Formula	Space group	Theory	Compression modulus [GPa]
Nd₃MnGaS₇	P6₃	DFT-r2SCAN	61
Rb8ZrMo6O24	C2/m	DFT-r2SCAN	28